DFT results

zinc-blende SiC by PET-OMAD-S (machine-learned potential) -> estimated Vickers hardness (empirical correlation) 26.20 GPa, polycrystalline longitudinal sound velocity 11.75 km/s, polycrystalline transverse sound velocity 7.343 km/s, Debye temperature (elastic) 1105 K [measured: microindentation hardness 25.5 GPa (β), longitudinal speed of sound 11.2 km/s (cubic), Debye temperature 1200 K (3C, quoted as acoustic-phonon Debye temperature, approximate); SiC (phase not stated): transverse speed of sound 7.27 km/s (approximate)]
Rb2IF in No. 123 by DFT (PBEsol) (remark: doubtful: the cell and its end members may not have kept one structure) -> formation energy referenced to the Fm-3m phases of RbI and RbF 243.5 meV per atom
Rb in Im-3m, +0.8% biaxial strain in the (001) plane by PBE+SOC -> in-plane ρ0 × λ (⊥ c) 22.37 10⁻¹⁶ Ω m², ρλ figure of merit for c-axis transport 22.52 10⁻¹⁶ Ω m², strain energy Es 0.138 meV per atom, average of the two in-plane principal stresses (tension taken as positive) 0.055 GPa
fluorite-type Al2Pt by DFT-LDA -> wavenumber of the lowest-lying optical phonon at the Brillouin zone centre (negative if imaginary) 241.9 cm-1